Calculated properties

Task: estimate the DFT (r2SCAN) result for WCr2Si6 (C222).
Answer: volume 12.3 Å^3/atom